First-principles data

Within SG4, CsClF in I4/mmm is found to have a mean atomic volume of 28.7 Å³/atom.

monoclinic hafnium titanium selenide (HfTiSe4) in P2/m, no. 10 (biaxially strained by +2% in the (100) plane) was studied in optB88-vdW, where its mean atomic volume equals 24.8 Å³/atom.